Calculated properties

When a surface O atom (bonded to Si, and to Hf of the adsorbate; 0.1 Å above the adsorbate-free surface's top heavy atom) beside reacted Hf(NEtMe)4 (turned into C12H34HfN4 (with H2 from the slab, on O)) on α-cristobalite SiO2(101) with 4.9 single silanols per nm² (coverage 0.61 per nm²) is calculated with r2SCAN+rVV10 (remark: other products may be lower), the internuclear distance of the oxygen-silicon bond is 1.61 angstrom and the O(surface)-Hf(adsorbate) bond distance is 1.99 angstrom. We ran RPBE on r2SCAN geometries on the (0001) stacking fault in tantalum disilicide (TaSi2) (space group P6_222, no. 180) (rigid-body shift (1/6)[2-1-10]) (remark: the same calculation in r2SCAN missed its lab check) and found that its planar fault energy is 327 mJ/m². When the wet-etch step in which HF in water breaks the Si-N bond of the SiCN cluster model Si(NH2)3-NHCH3 (1 M etchant, 3 more waters treated explicitly, associative channel) is calculated with DLPNO-CCSD(T)/CBS//B3LYP-D4 plus ωB97M-V/SMD solvation (remark: this method missed its lab check; ωB97M-V's Si-N barriers are far below those from measured etch rates), the ΔG‡(25 °C, largest rise from reactants or any earlier minimum) is 26.7 kJ/mol and the log10(k_Eyring/s⁻¹) per bond at 25 °C with 1 mol/L etchant is 8.1. When adsorbed TiCl4 on the Si0.5Ge0.5(100)-2×1 surface with singly Cl-terminated dimers (one Cl per dimer atom) (molecular adsorbate, areal density 0.82 nm⁻²) is calculated with RPA+rSE@PBEsol//r2SCAN+rVV10 (remark: not checked against measurements; one random arrangement of the alloy), the adsorption energy E_ads (negative = exothermic) is -0.34 eV. We ran r2SCAN ΔSCF on r2SCAN+rVV10 geometries on a C atom (bonded to 3 H and N; C-N 1.45 Å; one of 2 alike) of intact adsorbed SiMe2(NMe2)2 on (2×2)-O_hcp/Ru(0001) at θ_O = 0.25 (surface concentration Γ = 0.99 nm⁻²) (remark: not checked against measurements) and found that its initial-state part of the C 1s shift (relative to C bonded to 3 H and N in gaseous SiMe2(NMe2)2, after adding the adsorbate-free surface's work function) is 1.56 eV. We ran r2SCAN-D4//ωB97X-D3(BJ) on the gas-phase ion-pair formation e⁻ + WO2(OMe)2 → WO2(OMe)⁻ + OCH3⁺ (rearranged) + e⁻ (remark: not checked against measurements) and found that its thermochemical threshold at 0 K is 10.14 eV. We ran ωB97M-V/SMD//B3LYP-D4 on the first transition state in the aqueous cleavage of the Si-N bond of Si(NH2)2-NH in the ring Si(NH2)2NH(SiH2NH)2 (a cluster model of silicon nitride) by HF (3 further explicit waters, etchant at 1 mol/L, associative path; at this point: Si-F forms) and found that its Si-N WBO (bond to leaving group) is 0.80, its charge of the central Si in Knizia's intrinsic atomic orbital scheme is 1.75 e, its net atomic charge of the leaving N from IAO population analysis is -1.19 e and its Wiberg bond index of the forming Si–F bond is 0.15. When V_Si in cobalt monosilicide (CoSi) (space group P2_13, no. 198) is calculated with RPBE + transition-state theory with r2SCAN vibrations (remark: the same calculation in r2SCAN missed its lab check on diffusion in compounds; the vibrations' electronic state is unsure), the log10 of the defect diffusion coefficient in cm²/s at 300 °C is -9.4. We ran optB88-vdW//rev-vdW-DF2 on the reaction Ti(N(CH3)2)2Cl2* → Ti(N(CH3)2)Cl2* + N(CH3)2* on Al-terminated Al3Ti(110) (remark: the same calculation in rev-vdW-DF2 missed its lab check) and found that its activation energy (Ea) relative to the adsorbed reactant state is 0.66 eV and its TS energy vs. gas-phase reactant is -1.58 eV. When the reaction (Cp)* → cyclo[CCHCHCHCH]* + H* on Ni/Si-terminated NiSi(111) is calculated with harmonic transition-state theory on r2SCAN+rVV10//rev-vdW-DF2 (remark: the same calculation in rev-vdW-DF2 missed its lab check on barriers), the log₁₀ of the forward rate constant kf (s⁻¹) at 200 °C is -3.0, the log₁₀ of the forward rate constant kf (s⁻¹) at 300 °C is -0.1, the log₁₀ of the forward rate constant kf (s⁻¹) at 400 °C is 1.9 and the log10 of the reverse rate coefficient in s⁻¹ per surface site at 300 °C, for unit coverages of the reacting species is 0.9. We ran ωB97M(2)//PBE0-D3(BJ) on the gas-phase reaction [InH2(NEtMe)]2 → 2 InH2(NEtMe) (remark: not checked against measurements) and found that its dissociation enthalpy at 298 K is 206.0 kJ/mol. We ran r2SCAN + T-matrix and Boltzmann transport on Sn on C's site in 4H-SiC (space group P63mc) (4H polytype, hexagonal (h) C site, charge +2, no free-carrier scattering, 1e20 defects/cm³, averaged over directions) (remark: this method missed its lab check on dopants that give free carriers; the defect's scattering is probably a little low; rough, as its electronic state depends on the k-points) and found that its lattice thermal conductivity κL at 300 K including only the force-constant perturbation of the defect is 137 W/m-K. We ran RPBE on rescaled rev-vdW-DF2 geometries on substitutional Ru at the Si site 3.8 Å below the Co/Si-terminated CoSi2(110) surface (remark: the same calculation in rev-vdW-DF2 missed its lab check on pure metals) and found that its Ru_Si defect formation energy with chemical potentials from solid Ru and solid Si is 0.76 eV. When niobium on the molybdenum sublattice at the γus configuration for (110) slip by 1/2[1-11] in molybdenum (Mo) (space group Im-3m, no. 229) is calculated with r²SCAN, the QTAIM charge of Nb in the site adjacent to the fault plane is 0.66 e, the shortest interatomic distance from Nb at the site adjacent to the fault plane (closest site) is 2.75 angstrom, the net atomic charge of Nb from Bader analysis, far from the fault is 0.69 e, the nearest-neighbor distance of Nb far from the fault is 2.748 angstrom and the relaxation volume Ω_rel in the bulk-like region distant from the fault is 2.0 Å^3. We ran r²SCAN on an O atom (neighbours Zn at 1.97 Å (which has 4 O), Zn at 1.99 Å (5 O), In at 2.21 Å (6 O), In at 2.29 Å (6 O); 2.65 Å from the defect) at interstitial H (charge 0; as H on metal; nearest metals Zn at 1.8 Å, Zn at 1.8 Å, Zn at 2.9 Å, Zn at 3.1 Å and In at 3.6 Å) in amorphous InZnO_x (In/Zn = 1/1) (remark: a learned potential made the glass; this form is never the stable one in HSE06) and found that its s-orbital spin population in the atom's PAW sphere is 0.002 electrons and its atomic p spin population (PAW sphere) is 0.069 electrons. We ran r²SCAN on Ti_Al in L12 scandium trialuminide (space group Pm-3m, no. 221) (remark: not checked against measurements) and found that its minimum principal component of the elastic dipole tensor (positive = expansive) is 2.2 eV, its intermediate principal elastic dipole component (sign convention: positive = expansive) is 2.2 eV and its largest principal value of the elastic dipole tensor (positive for lattice expansion) is 6.2 eV.